Relaxed structures from a DFT study of As on Ge's site in GeO2 (P42/mnm)

They can include metastable forms and reference structures, such as a clean host or a free molecule. Learned potentials proposed many of the starting structures, and made any amorphous part.

A periodic cell (AsGe47O96, charge -1), relaxed in HSE06:
144
Lattice="0 8.8233 8.6103 8.8233 0 -8.6103 0 8.8233 -8.6103" pbc="T T T"
O 7.471 7.471 -14.352
O 7.969 5.266 -12.914
Ge 6.617 6.617 -12.913
O 5.266 7.969 -12.914
O 7.931 9.652 -12.892
Ge 6.615 11.023 -12.913
O 7.468 7.468 -11.476
Ge 4.409 8.826 -11.482
Ge 8.821 8.821 -11.472
O 5.757 10.18 -11.479
O 7.478 11.878 -11.482
O 7.96 5.275 -10.052
O 5.275 7.96 -10.052
O 3.573 9.662 -10.056
O 5.304 12.407 -10.069
Ge 6.617 6.617 -10.047
O 7.969 9.679 -10.041
Ge 6.62 11.035 -10.048
O 7.969 14.09 -10.047
O 7.458 3.061 -8.619
Ge 4.417 4.417 -8.608
Ge 8.796 4.438 -8.616
O 5.76 5.76 -8.62
O 3.061 7.458 -8.619
O 7.474 7.474 -8.62
Ge 4.439 8.796 -8.616
Ge 8.818 8.818 -8.608
O 5.777 10.173 -8.619
O 7.471 11.888 -8.606
Ge 8.821 13.237 -8.609
O 7.987 0.864 -7.175
Ge 6.626 2.203 -7.175
O 5.267 3.558 -7.175
O 3.558 5.267 -7.175
O 7.925 5.31 -7.175
Ge 2.203 6.627 -7.175
Ge 6.618 6.617 -7.175
O 5.31 7.925 -7.175
O 0.865 7.987 -7.175
O 3.649 9.585 -7.175
O 7.968 9.677 -7.175
As 2.206 11.029 -7.175
Ge 6.608 11.032 -7.175
O 5.248 12.37 -7.175
O 7.967 14.091 -7.175
Ge 6.617 15.441 -7.175
O 3.061 3.061 -5.75
O 5.764 1.347 -5.745
O 7.458 3.061 -5.732
Ge 4.417 4.417 -5.742
Ge 8.796 4.438 -5.735
O 1.347 5.764 -5.745
O 5.76 5.76 -5.731
O 3.061 7.458 -5.732
O 7.474 7.474 -5.731
Ge 0.004 8.827 -5.719
Ge 4.439 8.796 -5.735
Ge 8.818 8.818 -5.742
O 5.777 10.173 -5.732
O 7.471 11.888 -5.745
Ge 4.408 13.231 -5.719
Ge 8.821 13.237 -5.742
O 5.764 14.587 -5.742
O 1.306 10.129 -5.58
O 3.106 11.929 -5.579
O 5.265 3.556 -4.31
O 3.556 5.266 -4.31
O 7.96 5.275 -4.299
Ge 2.199 6.615 -4.303
Ge 6.617 6.617 -4.304
O 0.828 7.931 -4.281
O 5.275 7.96 -4.299
O 3.573 9.662 -4.295
O 7.969 9.679 -4.31
Ge 2.206 11.029 -4.264
Ge 6.62 11.035 -4.303
O 0.839 12.396 -4.295
O 5.304 12.407 -4.281
O 3.583 14.128 -4.281
Ge 2.212 15.443 -4.303
O 3.061 3.061 -2.907
Ge 0.003 4.409 -2.871
Ge 4.414 4.414 -2.879
O 1.357 5.757 -2.869
O 5.766 5.766 -2.875
O 3.055 7.478 -2.872
O 7.468 7.468 -2.875
Ge 4.409 8.826 -2.869
Ge 8.821 8.821 -2.879
O 5.757 10.18 -2.872
O 7.478 11.878 -2.869
Ge 0.003 13.232 -2.869
Ge 4.414 13.237 -2.862
O 1.357 14.58 -2.872
O 5.766 14.59 -2.866
O 3.055 16.301 -2.869
O 1.351 10.174 -2.833
O 3.061 11.884 -2.833
Ge 2.206 2.206 -1.477
O 3.583 5.304 -1.459
O 7.93 9.652 -1.459
O 0.828 16.754 -1.459
O 0.839 3.573 -1.445
Ge 2.212 6.62 -1.438
Ge 6.617 6.617 -1.438
O 0.856 7.969 -1.43
O 5.266 7.969 -1.436
O 3.56 9.675 -1.425
Ge 2.206 11.029 -1.416
Ge 6.615 11.023 -1.438
O 0.851 12.383 -1.425
O 5.266 12.379 -1.43
O 3.556 14.089 -1.43
Ge 2.2 15.439 -1.438
O 1.306 1.306 -0.161
O 3.106 3.106 -0.161
Ge 4.408 4.408 -0.021
O 1.35 5.777 -0.008
O 5.764 5.764 0.001
O 3.065 7.471 0.004
O 7.471 7.471 0.001
Ge 4.413 8.821 0.001
O 1.351 10.174 0.01
O 5.764 10.17 0.004
O 3.061 11.884 0.01
O 1.347 14.587 0.004
O 0.762 3.649 1.435
O 3.547 5.248 1.435
Ge 2.208 6.608 1.435
O 0.854 7.968 1.435
O 5.268 7.967 1.435
O 3.559 9.676 1.435
Ge 2.206 11.029 1.435
O 0.853 12.382 1.435
O 1.35 5.777 2.878
O 3.065 7.471 2.866
Ge 4.413 8.821 2.868
O 1.351 10.174 2.86
O 0.856 7.969 4.3
O 3.56 9.675 4.295
Ge 2.206 11.029 4.286
O 0.851 12.383 4.295
O 1.351 10.174 5.703
Ge 0.004 8.827 8.589

A periodic cell (AsGe47O96, net moment 1 μB), relaxed in HSE06:
144
Lattice="0 8.8233 8.6103 8.8233 0 -8.6103 0 8.8233 -8.6103" pbc="T T T"
O 7.469 7.469 -14.351
Ge 8.812 8.812 -14.344
O 7.968 5.266 -12.916
Ge 6.617 6.617 -12.911
O 5.266 7.968 -12.916
O 7.959 9.67 -12.908
O 7.47 7.47 -11.479
Ge 4.41 8.825 -11.484
Ge 8.821 8.821 -11.476
O 5.761 10.177 -11.481
O 7.473 11.882 -11.481
O 7.965 5.269 -10.051
O 5.269 7.966 -10.052
O 3.562 9.673 -10.05
O 5.275 12.388 -10.053
Ge 6.617 6.617 -10.045
O 7.969 9.677 -10.043
Ge 6.618 11.03 -10.047
O 7.968 14.09 -10.045
O 7.469 3.061 -8.613
Ge 4.414 4.414 -8.609
Ge 8.808 4.427 -8.619
O 5.763 5.763 -8.613
O 3.06 7.47 -8.613
O 7.471 7.472 -8.613
Ge 4.427 8.808 -8.619
Ge 8.821 8.821 -8.609
O 5.765 10.174 -8.613
O 7.469 11.885 -8.609
Ge 8.822 13.236 -8.609
O 7.978 0.858 -7.175
Ge 6.619 2.207 -7.175
O 5.267 3.559 -7.175
O 3.559 5.267 -7.175
O 7.956 5.279 -7.175
Ge 2.206 6.619 -7.175
Ge 6.617 6.617 -7.175
O 0.858 7.978 -7.175
O 5.279 7.956 -7.175
O 3.588 9.647 -7.175
O 7.968 9.676 -7.175
As 2.206 11.029 -7.175
Ge 6.616 11.028 -7.175
O 5.257 12.377 -7.175
O 7.967 14.091 -7.175
Ge 6.617 15.441 -7.175
O 5.766 1.35 -5.742
O 3.06 3.06 -5.745
O 7.469 3.061 -5.738
Ge 4.414 4.414 -5.742
Ge 8.808 4.427 -5.732
O 1.35 5.766 -5.742
O 5.763 5.763 -5.738
O 3.06 7.47 -5.738
O 7.471 7.472 -5.738
Ge 4.427 8.808 -5.732
Ge 8.821 8.821 -5.742
O 1.337 10.16 -5.684
O 5.765 10.174 -5.738
O 3.075 11.898 -5.684
O 7.469 11.885 -5.742
Ge 4.422 13.246 -5.733
Ge 8.822 13.236 -5.742
O 5.766 14.589 -5.741
Ge 6.616 2.205 -4.304
O 5.266 3.558 -4.308
O 3.558 5.266 -4.308
O 7.965 5.269 -4.299
Ge 2.204 6.616 -4.304
Ge 6.617 6.617 -4.305
O 0.847 7.959 -4.298
O 5.269 7.966 -4.299
O 3.562 9.673 -4.301
O 7.968 9.677 -4.308
Ge 2.206 11.029 -4.274
Ge 6.618 11.03 -4.304
O 0.85 12.385 -4.301
O 5.275 12.388 -4.298
O 3.565 14.099 -4.298
O 3.061 3.061 -2.887
Ge 0.001 4.41 -2.874
Ge 4.414 4.414 -2.875
O 1.353 5.762 -2.87
O 5.764 5.765 -2.872
O 3.058 7.473 -2.87
O 7.47 7.47 -2.872
Ge 4.41 8.825 -2.867
Ge 8.821 8.821 -2.875
O 1.351 10.174 -2.853
O 5.761 10.177 -2.87
O 3.061 11.884 -2.853
O 7.473 11.881 -2.87
Ge 0.001 13.233 -2.866
Ge 4.414 13.237 -2.866
O 1.353 14.585 -2.87
O 5.764 14.588 -2.869
O 3.058 16.297 -2.87
Ge 2.206 2.206 -1.466
O 0.85 3.562 -1.44
O 3.565 5.275 -1.443
Ge 2.207 6.619 -1.436
Ge 6.617 6.617 -1.44
O 0.853 7.969 -1.433
O 5.266 7.968 -1.435
O 3.558 9.676 -1.43
O 7.959 9.67 -1.443
Ge 2.206 11.029 -1.422
Ge 6.616 11.028 -1.436
O 0.853 12.382 -1.43
O 5.266 12.381 -1.433
O 3.558 14.09 -1.433
Ge 2.204 15.44 -1.436
O 0.847 16.783 -1.443
O 1.337 1.337 -0.057
O 3.075 3.075 -0.057
Ge 4.422 4.422 -0.007
O 1.351 5.765 -0.003
O 5.766 5.766 0
O 3.061 7.469 0.001
O 7.469 7.469 0
Ge 4.412 8.822 0.001
Ge 8.812 8.812 -0.007
O 1.351 10.175 0.005
O 5.766 10.173 0.001
O 3.06 11.884 0.005
O 1.35 14.589 0.001
O 0.823 3.588 1.435
O 3.553 5.257 1.435
Ge 2.205 6.616 1.435
O 0.853 7.968 1.435
O 5.268 7.967 1.435
O 3.559 9.676 1.435
Ge 2.206 11.029 1.435
O 0.852 12.382 1.435
O 1.351 5.765 2.872
O 3.061 7.469 2.868
Ge 4.412 8.822 2.868
O 1.351 10.175 2.865
Ge 2.207 6.619 4.306
O 0.853 7.969 4.303
O 3.558 9.676 4.3
Ge 2.206 11.029 4.292
O 0.853 12.382 4.3
O 1.351 10.174 5.723

A periodic cell (AsGe47O96, charge +1), relaxed in HSE06:
144
Lattice="0 8.8233 8.6103 8.8233 0 -8.6103 0 8.8233 -8.6103" pbc="T T T"
O 7.479 7.479 -14.353
O 7.969 5.265 -12.915
Ge 6.618 6.618 -12.908
O 5.265 7.969 -12.915
O 7.969 9.678 -12.918
O 7.472 7.472 -11.48
Ge 4.412 8.826 -11.48
O 5.762 10.178 -11.481
O 7.469 11.885 -11.481
Ge 8.82 13.235 -11.48
O 7.971 5.262 -10.046
Ge 6.618 6.618 -10.044
O 5.262 7.971 -10.046
O 3.547 9.676 -10.043
O 7.969 9.677 -10.045
Ge 6.619 11.028 -10.046
O 5.263 12.384 -10.041
O 7.97 14.099 -10.043
O 7.467 3.061 -8.611
Ge 4.412 4.412 -8.611
O 5.762 5.762 -8.611
O 3.061 7.467 -8.611
O 7.47 7.47 -8.611
Ge 4.416 8.827 -8.611
O 5.762 10.178 -8.611
O 7.468 11.885 -8.611
Ge 8.819 13.23 -8.611
O 7.986 0.838 -7.221
Ge 6.59 2.233 -7.181
O 5.26 3.563 -7.174
O 3.563 5.26 -7.174
O 7.971 5.262 -7.175
Ge 2.233 6.59 -7.181
Ge 6.618 6.618 -7.177
O 0.838 7.985 -7.221
O 5.262 7.971 -7.175
O 3.547 9.676 -7.178
O 7.969 9.677 -7.176
Ge 2.207 11.03 -7.162
Ge 6.619 11.028 -7.175
O 5.263 12.384 -7.18
O 7.97 14.099 -7.178
Ge 6.616 15.439 -7.162
O 5.778 1.345 -5.75
O 7.478 3.045 -5.75
O 1.345 5.778 -5.75
O 3.045 7.478 -5.75
O 3.06 3.06 -5.743
Ge 4.412 4.412 -5.733
O 5.763 5.763 -5.743
O 7.472 7.472 -5.742
Ge 0 8.823 -5.725
Ge 4.412 8.826 -5.741
O 1.344 10.168 -5.743
O 5.762 10.178 -5.74
O 3.057 11.88 -5.735
O 7.469 11.885 -5.74
Ge 4.412 13.235 -5.742
Ge 8.82 13.235 -5.741
O 5.766 14.589 -5.735
O 3.558 0.854 -4.306
Ge 6.617 2.206 -4.306
O 0.854 3.558 -4.306
O 5.266 3.557 -4.306
O 3.557 5.266 -4.306
O 7.969 5.265 -4.306
Ge 2.206 6.617 -4.306
Ge 6.618 6.618 -4.313
O 0.854 7.969 -4.308
O 5.265 7.969 -4.306
O 3.558 9.677 -4.304
O 7.969 9.678 -4.303
Ge 2.205 11.029 -4.298
Ge 6.617 11.029 -4.304
O 0.854 12.382 -4.304
O 5.266 12.38 -4.305
O 3.557 14.09 -4.305
O 3.057 3.057 -2.875
Ge 0.003 4.412 -2.87
Ge 4.412 4.412 -2.869
O 1.354 5.762 -2.871
O 5.766 5.766 -2.875
O 3.061 7.469 -2.871
O 7.479 7.479 -2.868
Ge 0 8.823 -2.865
Ge 4.412 8.82 -2.87
O 1.351 10.175 -2.869
O 5.778 10.168 -2.86
O 3.06 11.884 -2.868
O 7.478 11.869 -2.86
Ge 4.412 13.235 -2.878
O 1.345 14.601 -2.86
O 5.763 14.586 -2.868
O 3.045 16.302 -2.86
Ge 2.207 2.207 -1.449
O 0.853 3.547 -1.432
O 3.561 5.263 -1.431
Ge 2.204 6.619 -1.435
Ge 6.616 6.616 -1.449
O 0.854 7.969 -1.435
O 5.276 7.97 -1.432
O 3.561 9.675 -1.436
O 7.986 9.661 -1.389
Ge 2.206 11.029 -1.434
Ge 6.59 11.056 -1.429
O 0.852 12.385 -1.436
O 5.26 12.386 -1.437
O 3.563 14.084 -1.437
Ge 2.233 15.413 -1.429
O 0.838 16.809 -1.389
As 0 0 0
O 1.314 1.314 0
O 3.037 3.037 0
Ge 0.004 4.416 0
Ge 4.412 4.412 0
O 1.355 5.762 0
O 5.786 5.786 0
O 3.062 7.468 0
O 7.509 7.509 0
Ge 0 8.823 0
Ge 4.407 8.819 0
O 1.353 10.177 0
O 5.762 10.18 0
O 3.062 11.885 0
O 1.356 14.585 0
O 0.853 3.547 1.432
O 3.561 5.263 1.43
Ge 2.204 6.619 1.435
O 0.854 7.969 1.434
O 5.276 7.97 1.432
O 3.561 9.675 1.435
Ge 2.206 11.029 1.433
O 0.852 12.385 1.435
Ge 0.003 4.412 2.869
O 1.354 5.762 2.87
O 3.061 7.469 2.87
Ge 0 8.823 2.864
Ge 4.412 8.82 2.869
O 1.351 10.175 2.869
Ge 2.206 6.617 4.306
O 0.854 7.969 4.307
Ge 2.205 11.029 4.298
Ge 0 8.823 5.724
O 1.344 10.168 5.742

A periodic cell (AsGe47O96, net moment 1 μB), relaxed in HSE06:
144
Lattice="0 8.8233 8.6103 8.8233 0 -8.6103 0 8.8233 -8.6103" pbc="T T T"
O 7.469 7.469 -14.351
Ge 8.812 8.812 -14.344
Ge 6.617 6.617 -12.912
O 7.959 9.67 -12.909
O 7.47 7.47 -11.48
Ge 4.41 8.825 -11.485
Ge 8.821 8.821 -11.477
O 5.761 10.177 -11.481
O 7.473 11.881 -11.481
O 7.965 5.269 -10.052
O 5.269 7.965 -10.052
O 3.562 9.673 -10.051
O 5.275 12.388 -10.054
Ge 6.617 6.617 -10.046
O 7.969 9.677 -10.044
Ge 6.618 11.03 -10.047
O 7.968 14.09 -10.045
O 7.469 3.06 -8.614
Ge 4.414 4.414 -8.61
Ge 8.808 4.426 -8.62
O 5.763 5.763 -8.614
O 3.06 7.469 -8.614
O 7.471 7.471 -8.614
Ge 4.427 8.808 -8.62
Ge 8.821 8.821 -8.61
O 5.765 10.174 -8.614
O 7.469 11.885 -8.609
Ge 8.822 13.236 -8.61
O 7.978 0.858 -7.176
Ge 6.619 2.206 -7.176
O 5.267 3.559 -7.176
O 3.559 5.267 -7.176
O 7.956 5.279 -7.176
Ge 2.206 6.619 -7.176
Ge 6.617 6.617 -7.176
O 0.858 7.978 -7.176
O 5.279 7.956 -7.176
O 3.588 9.646 -7.176
O 7.968 9.676 -7.176
As 2.206 11.029 -7.176
Ge 6.616 11.028 -7.176
O 5.257 12.377 -7.176
O 7.967 14.091 -7.176
Ge 6.617 15.441 -7.176
O 5.766 1.35 -5.743
O 3.06 3.06 -5.746
O 7.469 3.06 -5.738
Ge 4.414 4.414 -5.742
Ge 8.808 4.426 -5.732
O 1.35 5.766 -5.743
O 5.763 5.763 -5.738
O 3.06 7.469 -5.738
O 7.471 7.471 -5.738
Ge 4.427 8.808 -5.732
Ge 8.821 8.821 -5.742
O 1.337 10.16 -5.685
O 5.765 10.174 -5.738
O 3.075 11.898 -5.684
O 7.469 11.885 -5.743
Ge 4.422 13.246 -5.734
Ge 8.822 13.236 -5.743
O 5.766 14.589 -5.741
Ge 6.616 2.204 -4.305
O 5.266 3.558 -4.308
O 3.558 5.266 -4.308
O 7.965 5.269 -4.3
Ge 2.204 6.616 -4.305
Ge 6.617 6.617 -4.306
O 0.847 7.959 -4.299
O 5.269 7.965 -4.3
O 3.562 9.673 -4.301
O 7.969 9.677 -4.308
Ge 2.206 11.029 -4.275
Ge 6.618 11.03 -4.305
O 0.85 12.385 -4.301
O 5.275 12.388 -4.299
O 3.565 14.099 -4.299
O 7.968 14.09 -4.307
O 5.266 16.792 -4.307
O 3.061 3.061 -2.888
Ge 0.001 4.41 -2.875
Ge 4.414 4.414 -2.875
O 1.353 5.761 -2.871
O 5.765 5.764 -2.873
O 3.058 7.473 -2.871
O 7.47 7.47 -2.873
Ge 4.41 8.825 -2.867
Ge 8.821 8.821 -2.875
O 1.351 10.174 -2.854
O 5.761 10.177 -2.871
O 3.061 11.884 -2.854
O 7.473 11.881 -2.871
Ge 0.001 13.233 -2.867
Ge 4.414 13.237 -2.867
O 1.353 14.585 -2.871
O 5.764 14.588 -2.869
O 3.058 16.296 -2.871
Ge 2.206 2.206 -1.467
O 0.85 3.562 -1.441
O 3.565 5.275 -1.443
Ge 2.207 6.618 -1.437
Ge 6.617 6.617 -1.44
O 0.854 7.968 -1.434
O 5.266 7.968 -1.435
O 3.558 9.676 -1.43
O 7.959 9.67 -1.443
Ge 2.206 11.029 -1.423
Ge 6.616 11.028 -1.437
O 0.853 12.382 -1.43
O 5.266 12.381 -1.434
O 3.558 14.089 -1.434
Ge 2.204 15.44 -1.437
O 0.847 16.783 -1.443
O 1.337 1.337 -0.057
O 3.075 3.075 -0.057
Ge 4.422 4.422 -0.008
O 1.351 5.765 -0.003
O 5.766 5.766 -0.001
O 3.061 7.469 0.001
O 7.469 7.469 -0.001
Ge 4.412 8.822 0.001
Ge 8.812 8.812 -0.008
O 1.351 10.174 0.004
O 5.766 10.173 0.001
O 3.06 11.883 0.004
O 1.35 14.589 0.001
O 0.823 3.588 1.434
O 3.553 5.257 1.434
Ge 2.205 6.616 1.434
O 0.853 7.968 1.434
O 5.268 7.967 1.434
O 3.559 9.676 1.434
Ge 2.206 11.029 1.434
O 0.852 12.382 1.434
O 1.351 5.765 2.872
O 3.061 7.469 2.868
Ge 4.412 8.822 2.868
O 1.351 10.174 2.864
Ge 2.207 6.618 4.305
O 0.854 7.969 4.302
O 3.558 9.676 4.299
Ge 2.206 11.029 4.292
O 0.853 12.382 4.299
O 1.351 10.174 5.722
